DFT results

HfSn2STe4Se, sheet by PBE (remark: doubtful: it includes the strain energy of another functional's geometry) => energy of mixing from HfSn2SSe5 and HfSn2STe5 as such sheets 7.308 meV/atom